* Y2Rh2In in Immm, no. 71: r2SCAN frequency of the lowest Γ-point optical mode (negative values denote imaginary frequencies) 83.46 cm⁻¹
* AuMnS2 in R-3m, no. 166, lattice fixed to that of AuCoS2: SevenNet-l3i5 (machine-learned potential) frequency of the lowest Γ-point optical mode (negative values denote imaginary frequencies) 88.45 cm⁻¹
* IrPdCuGa in F-43m, no. 216, under biaxial strain of -2% in the (001) plane: rev-vdW-DF2 frequency of the lowest Γ-point optical mode (negative values denote imaginary frequencies) 127.5 cm⁻¹
* K2MoF5 in P4/mmm, no. 123: r2SCAN (remark: not the ground state; doubtful: two programs disagree under PBEsol) frequency of the lowest Γ-point optical mode (negative values denote imaginary frequencies) -52.41 cm⁻¹
* WPt2Cu in Pmmm, no. 47: PET-OMat-S (machine-learned potential) frequency of the lowest Γ-point optical mode (negative values denote imaginary frequencies) 92.95 cm⁻¹
* CaCo2SiP in I4mm, no. 107: HISS frequency of the lowest Γ-point optical mode (negative values denote imaginary frequencies) 228.5 cm⁻¹
* MgSn2S3 in Immm, no. 71: PBEsol frequency of the lowest Γ-point optical mode (negative values denote imaginary frequencies) 44.12 cm⁻¹
* La2AgAuIn2Ga4 in C2, no. 5, under biaxial strain of +0.8% in the (001) plane: r2SCAN frequency of the lowest Γ-point optical mode (negative values denote imaginary frequencies) 44.22 cm⁻¹
* HfSc3Ir2 in Fmm2, no. 42, lattice fixed to that of HfSc3Co2: r2SCAN frequency of the lowest Γ-point optical mode (negative values denote imaginary frequencies) 91.83 cm⁻¹
* ScAsTe in P4/nmm, no. 129: BEEF-vdW frequency of the lowest Γ-point optical mode (negative values denote imaginary frequencies) 69.95 cm⁻¹
* YScAgIn in F-43m: PBEsol frequency of the lowest Γ-point optical mode (negative values denote imaginary frequencies) 65.02 cm⁻¹, λ_e-ph 0.396, mean free path l_e of conduction electrons at 300 K 3.164 nm
* zinc blende AlP in F-43m, no. 216, ε = +3.6% along [111], all other strain components zero: r2SCAN+D3(BJ)-ATM frequency of the lowest Γ-point optical mode (negative values denote imaginary frequencies) 416.2 cm⁻¹, average high-frequency dielectric constant 7.380, polarization-averaged long-wavelength refractive index 2.717, refractive index difference n_e − n_o 0.043 [experiment: unstrained AlP (F-43m): electronic permittivity 7.54; unstrained AlP (zincblende, F-43m): refractive index 3 (298 K)]
* Cd3HgS2Se2 in R3m, no. 160, under biaxial strain of +2% in the (10-10) plane: PBEsol frequency of the lowest Γ-point optical mode (negative values denote imaginary frequencies) 24.41 cm⁻¹
* 2H-ScCuO2 in P63/mmc, no. 194, ε = -3% along [1-100], all other strain components zero: r2SCAN frequency of the lowest Γ-point optical mode (negative values denote imaginary frequencies) 47.43 cm⁻¹, average high-frequency dielectric constant 5.585, polarization-averaged long-wavelength refractive index 2.363
* SnInBiSe in P3m1, no. 156: PET-OMAD-S+D3(BJ) (machine-learned potential) frequency of the lowest Γ-point optical mode (negative values denote imaginary frequencies) 29.15 cm⁻¹
* Cu2HgSnSe3Te in Cm, no. 8: r2SCAN frequency of the lowest Γ-point optical mode (negative values denote imaginary frequencies) 34.42 cm⁻¹